Calculated properties

When monolayer MoS2 on Ni(111) is calculated with r2SCAN+rVV10 with HSE06 band edges (remark: this method failed a lab check: a barrier's change between two contacts, against spectra), the Schottky barrier height for electrons is 0.784 eV and the Schottky barrier height for holes is 1.293 eV.
When cubic CoGa(110) on a rhombohedral AgScO₂(0001) substrate is calculated with r2SCAN+rVV10 with HSE06 band edges (remark: this method failed a lab check: a barrier's change between two metals on one substrate), the Schottky barrier height for electrons is 2.93 eV and the Schottky barrier height for holes is 0.59 eV.
We ran r2SCAN+rVV10 with HSE06 band edges on the Pt(110)–1L-MoSSe (S side down) interface (remark: this method failed a lab check: a barrier's change between two contacts, against spectra) and found that its Schottky barrier height for electrons is 0.755 eV and its Schottky barrier height for holes is 1.192 eV.
We ran r2SCAN+rVV10 with HSE06 band edges on cubic TaN(100) on a tetragonal K₂UO₄(001) substrate (remark: this method failed a lab check: a barrier's change between two metals on one substrate) and found that its Schottky barrier height for electrons is 0.67 eV and its Schottky barrier height for holes is 2.62 eV.
When monolayer PtSe2 on Ru(11-20) is calculated with r2SCAN+rVV10 with HSE06 band edges (remark: the sheet didn't stay whole; this method failed a lab check: a barrier's change between two contacts, against spectra), the Schottky barrier height for electrons is 1.673 eV and the Schottky barrier height for holes is 0.068 eV.
We ran r2SCAN+rVV10 with HSE06 band edges on face-centered cubic Ag(111) on a cubic LaAlO₃(110) substrate (remark: this method failed a lab check: a barrier's change between two metals on one substrate) and found that its Schottky barrier height for electrons is 1.23 eV and its Schottky barrier height for holes is 3.64 eV.
We ran r2SCAN with HSE06 band edges on W on top of F-terminated diamond(111) (remark: this method failed its lab check) and found that its Schottky barrier height for electrons is 1.11 eV and its Schottky barrier height for holes is 4.19 eV.
When YPt₃ on top of AlGaN₂(0001) is calculated with r2SCAN with HSE06 band edges (remark: this method failed its lab check), the Schottky barrier height for electrons is 2.07 eV and the Schottky barrier height for holes is 2.11 eV.
When the Ta(110)/baddeleyite-structured ZrO₂(111) interface is calculated with r2SCAN+rVV10 with HSE06 band edges, the Schottky barrier height for electrons is 1.09 eV.
We ran r2SCAN+rVV10 with HSE06 band edges on Cmcm ScSi(010) on F-43m CdTe(110) (remark: this method failed a lab check: a barrier's change between two metals on one substrate) and found that its Schottky barrier height for electrons is 0.61 eV and its Schottky barrier height for holes is 0.68 eV.
When hexagonal Tc(101̄0) on a zinc-blende ZnTe(110) substrate is calculated with r2SCAN+rVV10 with HSE06 band edges (remark: this method failed a lab check: a barrier's change between two metals on one substrate), the Schottky barrier height for electrons is 0.87 eV and the Schottky barrier height for holes is 1.16 eV.
We ran r2SCAN+rVV10 with HSE06 band edges on Td-WTe₂(001) on a trigonal Nd₂O₂S(011̄1) substrate (remark: this method failed a lab check: a barrier's change between two metals on one substrate; 4f levels left out) and found that its Schottky barrier height for electrons is 2.70 eV and its Schottky barrier height for holes is 1.19 eV.